First-principles data

| Formula | Space group | System | Method | Remark | Mean electronic relative permittivity | Long-wavelength refractive index (mean over directions) |
|---|---|---|---|---|---|---|
| MgZn2Se3 | Cmc2_1, No. 36 | - | DFT-r2SCAN | - | 5.495 | 2.344 |
| Rb2KTcO4 | I-4, No. 82 | pressure: 2.5 GPa | HLE16 | doubtful | 2.733 | 1.653 |